Simulation summary

crystal  system  functional  remark  log_10 k(800 °C) for barrier crossing by the adsorbed reactant (k in s⁻¹)  log_10 k(1000 °C) for barrier crossing by the adsorbed reactant (k in s⁻¹)
H-covered Si(001)-2×1  reaction GaCH3(g) + H* → GaH(CH3)* (insertion in a surface bond) at a surface Si atom, 2.36 nm² cell  transition-state theory on rev-vdW-DF2//r2SCAN+rVV10  not checked against measurements  8.0  8.6